DD-r2SCANH with spin-orbit coupling predicts that RaZrO3 in Pm-3m, cubic has a computed band gap of 5.55 eV.
r2SCAN gives PdAu3Zn4 in Im-3m a computed band gap of 0.00 eV.
HSE06 predicts that ordered PbZr0.5Ti0.5O3 in Cm, monoclinic has a computed band gap of 3.85 eV.
r2SCAN+rVV10 gives AuTiTe5 in Cmcm, orthorhombic a computed band gap of 0.00 eV.
HSE06 predicts that CsGaTe2 in I-4m2 has a computed band gap of 1.23 eV.
r2SCAN gives La4Pt2Au in Fdd2, orthorhombic a computed band gap of 0.00 eV.
HSE06 predicts that Mn3Br8 in C2/m, monoclinic has a computed band gap of 0.25 eV.
HSE06 predicts that CsLa2CuTeS3 in Cmcm, orthorhombic has a computed band gap of 2.29 eV.
HSE06 predicts that Si5H4 in Imma, orthorhombic has a computed band gap of 2.02 eV.
PBE predicts that YCo3Ge2 in P6/mmm, hexagonal has a computed band gap of 0.00 eV.
HSE06 gives Cs2PdI4Br2 in Imm2, orthorhombic a computed band gap of 1.00 eV.
HSE06 predicts that chalcopyrite CuFeS2 has a computed band gap of 1.61 eV. Experiment gives it a band gap of 0.53 eV (chalcopyrite, 298 K).
HSE06 gives K2NaH3 in P-3m1, trigonal a computed band gap of 4.48 eV.
HSE06 gives Zn2GeSiAs4 in P2221 a computed band gap of 1.51 eV.
r2SCAN gives Ta2O3Cl4 in Pnma, orthorhombic a computed band gap of 3.16 eV.
HSE06 predicts that B4 MgSe has a computed band gap of 3.64 eV. As measured, MgSe (zincblende, F-43m) has a band gap of 4.0 eV.